First-principles data

Task: estimate the DFT-HSE06 result for a N_3≡Mg configuration, Mg substituting for the dangling-bond Ga, near the interface of SiO$_{2}$ on the polar GaN faces (0.7 Å into the GaN from interface 1, the Ga face, (0001), of GaN against SiO2) (remark: one site in one model; shallow levels aren't counted).
Answer: sole stable charge state within the GaN band gap 0.00 e

Q: What does DFT-r2SCAN give for V_O + F near the HfO$_{2}$/GaN(0001) interface (0.8 Å into the amorphous HfO2 from interface 1, the Ga face, (0001), of GaN against HfO2) (remark: one site in one model; shallow levels aren't counted; includes a wider rearrangement of the stack)?
A: The sole stable charge state within the GaN band gap is 1 e.

Q: What does DFT-HSE06 give for an N vacancy with added 2 F near the interface of pseudomorphic Al0.25Ga0.75N on GaN(0001) (1.6 Å into the GaN from interface 1, the Ga face, (0001), of GaN against Al0.25Ga0.75N) (remark: one site in one model; shallow levels aren't counted)?
A: The sole stable charge state within the GaN band gap is 1 e.

Q: What does DFT-HSE06 give for O_N near the Si$_{3}$N$_{4}$/GaN polar-face interfaces (1.4 Å into the GaN from interface 1, the Ga face, (0001), of GaN against Si3N4) (remark: one site in one model; shallow levels aren't counted)?
A: The sole stable charge state within the GaN band gap is 1 e.

Task: estimate the DFT-r2SCAN result for a vacant N site close to the coherent, pseudomorphic Al$_{0.5}$Ga$_{0.5}$N/GaN(0001) interface (0.9 Å into the GaN from interface 2, the N face, (000-1), of GaN against Al0.5Ga0.5N, at a site bonded to 1 Al + 3 Ga) (remark: one site in one model; shallow levels aren't counted).
Answer: sole stable charge state within the GaN band gap 1 e

Task: estimate the DFT-r2SCAN result for C on N's site with added H near the interface of Al2O3 on GaN(0001) (4.1 Å into the GaN from interface 1, the Ga face, (0001), of GaN against Al2O3) (remark: one site in one model; shallow levels aren't counted).
Answer: sole stable charge state within the GaN band gap 0.00 e

Task: estimate the TASK result for an O vacancy near the interface of Al2SiO5 on GaN(0001) (4.8 Å into the amorphous Al2SiO5 from interface 2, the N face, (000-1), of GaN against Al2SiO5, at a site bonded to 3 Al) (remark: one site in one model; shallow levels aren't counted; includes a wider rearrangement of the stack; a lower structure may be missing).
Answer: sole stable charge state within the GaN band gap 2 e